Simulation summary

With DFT-r2SCAN, we obtain for orthorhombic vanadium platinum boride V<sub>2</sub>PtB<sub>2</sub> [Cmmm] a volume per atom of 10 A^3/atom.
With DFT-r2SCAN, we obtain for rhombohedral intermetallic SrPd<sub>2</sub>Zn [R-3m] a volume per atom of 19 A^3/atom.